First-principles data

compound; space group; system; functional; result
Ca2MnO3; Immm; on the lattice of Ca2CuO3; BEEF-vdW; "mean density of states in a window of roughly ±0.2 eV centred on EF 0.172 states/eV per atom; spin polarization around the Fermi energy -22.17 %; max. atomic spin moment ms 3.254 Bohr magnetons"
half-Heusler CoMnTe; -; +3% [111] uniaxial strain; DFT (PBEsol); cell volume per atom 16.2 Å^3/atom